Calculated properties

At the HSE06 with spin–orbit coupling level, holes in Y2Hf2O5S2 (space group I4/mmm) shows a (PF/τ)_max (300 K, abs(S) ≥ 100 μV/K) of 6.5 ×10¹⁰ W/(m K² s).
According to HSE06 with spin–orbit coupling, n-type carriers in AgHg2AlSe4 (space group I-42m, no. 121) has a thermopower at 300 K for a doping level of 1e+18 cm⁻³ of -198 uV/K and a thermopower at 300 K for a doping level of 1e+19 cm⁻³ of -65 uV/K.